DFT results

Experiment gives SrTiO3 (Pm-3m) an electronic permittivity of 6.2 (from n squared). Experiment gives SrTiO3 (cubic, Pm-3m) a refractive index of 2.38 (at 656.3 nm). PBE predicts that antiferrodistortive strontium titanate has a lowest optical phonon at the zone centre (negative if imaginary) of -132.1 cm⁻¹, a mean electronic relative permittivity of 6.347 and a long-wavelength refractive index (mean over directions) of 2.519. PET-MAD-S 1.6 (machine-learned potential) gives Sn2GeSi [R3m] a lowest optical phonon at the zone centre (negative if imaginary) of 47.10 cm⁻¹. SevenNet-0 (machine-learned potential) predicts that Ru<sub>2</sub>SrAs<sub>2</sub> [I4/mmm] (-2% uniaxial strain along [100]) has a lowest optical phonon at the zone centre (negative if imaginary) of 50.60 cm⁻¹. PBEsol gives O3-NaCoO2 [R-3m] a lowest optical phonon at the zone centre (negative if imaginary) of 197.8 cm⁻¹. Measurements on MgS (B1, Fm-3m) find a refractive index of 2.271 (at 589 nm). Measurements on MgS (rock-salt, Fm-3m) find an electronic permittivity of 5.11. AM05 predicts that NiAs-type magnesium sulfide has a lowest optical phonon at the zone centre (negative if imaginary) of 171.8 cm⁻¹, a mean electronic relative permittivity of 5.484, a long-wavelength refractive index (mean over directions) of 2.342 and a birefringence (extraordinary less ordinary index) of 0.004. PET-OMAD-S (machine-learned potential) predicts that SnAg [P6<sub>3</sub>/mmc] has a lowest optical phonon at the zone centre (negative if imaginary) of 77.77 cm⁻¹. MACE-MPA-0 (machine-learned potential) gives In3GaPAs3 [Pmm2] a lowest optical phonon at the zone centre (negative if imaginary) of 51.63 cm⁻¹. MACE-MPA-0+D3(BJ) (machine-learned potential) gives TaLi<sub>2</sub>PO<sub>6</sub> [P4/m] (at 4 GPa) a lowest optical phonon at the zone centre (negative if imaginary) of -493.0 cm⁻¹. PBEsol gives InGaZnO<sub>4</sub> (IGZO) [R3m] (+2.4% biaxial strain in the (0001) plane, other dimensions held) a lowest optical phonon at the zone centre (negative if imaginary) of 88.21 cm⁻¹. PBE+D3(BJ) gives MoSeTe [P-6m2] (+0.75% uniaxial strain along [1-100]) a lowest optical phonon at the zone centre (negative if imaginary) of 31.08 cm⁻¹. PET-OMat-S (machine-learned potential) predicts that WMoN2 [Pmm2] has a lowest optical phonon at the zone centre (negative if imaginary) of 124.0 cm⁻¹. PBEsol gives L10 FePt [P4/mmm] (+1.5% biaxial strain in the (001) plane, other dimensions held) a lowest optical phonon at the zone centre (negative if imaginary) of 158.6 cm⁻¹. PET-OMat-S (machine-learned potential) gives Zn<sub>5</sub>MgSe<sub>3</sub>Te<sub>3</sub> [P3m1] a lowest optical phonon at the zone centre (negative if imaginary) of 23.70 cm⁻¹. MACE-MPA-0 (machine-learned potential) gives FeIr6Co [P4/mmm] (remark: not the ground state) a lowest optical phonon at the zone centre (negative if imaginary) of 93.33 cm⁻¹. As measured, CaZrO3 (orthorhombic perovskite, Pnma) has a refractive index of 2.05 (at 589 nm, least principal value). PBE gives CaZrO<sub>3</sub> (calcium zirconate) [P3m1] a lowest optical phonon at the zone centre (negative if imaginary) of 158.5 cm⁻¹, a mean electronic relative permittivity of 4.581, a long-wavelength refractive index (mean over directions) of 2.140 and a birefringence (extraordinary less ordinary index) of -0.073. r2SCAN predicts that antifluorite magnesium plumbide has a lowest optical phonon at the zone centre (negative if imaginary) of 174.6 cm⁻¹. PBEsol gives tellurium-I (+2% biaxial strain in the (0001) plane, other dimensions held) a lowest optical phonon at the zone centre (negative if imaginary) of 81.14 cm⁻¹. PET-MAD-S 1.6+D3(BJ) (machine-learned potential) gives AlBN<sub>2</sub> [P-4m2] (+1.2% shear strain between [100] and [001]) a lowest optical phonon at the zone centre (negative if imaginary) of 447.7 cm⁻¹. MACE-MPA-0 (machine-learned potential) predicts that SrGa<sub>2</sub>O<sub>4</sub> (strontium gallate) [Cc] has a lowest optical phonon at the zone centre (negative if imaginary) of 60.32 cm⁻¹. GFN1-xTB (tight binding) gives ordered Si<sub>0.5</sub>Ge<sub>0.25</sub>Sn<sub>0.25</sub> [R3m] (+0.8% uniaxial strain along [1-100]) a lowest optical phonon at the zone centre (negative if imaginary) of 41.43 cm⁻¹. PBEsol gives ordered In<sub>0.5</sub>Al<sub>0.5</sub>Sb [I-42d] (+2% biaxial strain in the (001) plane) a lowest optical phonon at the zone centre (negative if imaginary) of 45.79 cm⁻¹. PBEsol predicts that ordered AlP<sub>0.5</sub>As<sub>0.5</sub> [R3m] has a lowest optical phonon at the zone centre (negative if imaginary) of 85.09 cm⁻¹. rigid-ion Morse (force field) gives SnGe<sub>2</sub>SiO<sub>8</sub> [Imm2] a lowest optical phonon at the zone centre (negative if imaginary) of 117.9 cm⁻¹. PET-MAD-S 1.6 (machine-learned potential) predicts that Cu<sub>2</sub>Sc [I4/mmm] (+0.8% biaxial strain in the (001) plane) has a lowest optical phonon at the zone centre (negative if imaginary) of 153.3 cm⁻¹. PET-OMAD-S (machine-learned potential) gives CdCa<sub>2</sub>Sb [Amm2] a lowest optical phonon at the zone centre (negative if imaginary) of 67.09 cm⁻¹. MACE-MPA-0 (machine-learned potential) predicts that half-Heusler NiDySb has a lowest optical phonon at the zone centre (negative if imaginary) of 148.2 cm⁻¹. LDA gives a sheet of GaS (+4.8% biaxial strain in its plane) a lowest optical phonon at the zone centre (negative if imaginary) of 67.27 cm⁻¹. PBEsol predicts that GaAlAs2 [P3m1] has a lowest optical phonon at the zone centre (negative if imaginary) of 52.06 cm⁻¹. PET-OMat-S (machine-learned potential) gives YGaN2 [P3m1] a lowest optical phonon at the zone centre (negative if imaginary) of 114.7 cm⁻¹. PET-OMat-S (machine-learned potential) predicts that Rb<sub>2</sub>Mg<sub>2</sub>SbBi [P4mm] has a lowest optical phonon at the zone centre (negative if imaginary) of 55.18 cm⁻¹. PBE gives InBTeF<sub>4</sub> [F-43m] (remark: doubtful) a lowest optical phonon at the zone centre (negative if imaginary) of 26.08 cm⁻¹. PBEsol+D3(BJ) predicts that GaBP<sub>2</sub> [R3m] has a lowest optical phonon at the zone centre (negative if imaginary) of 114.5 cm⁻¹.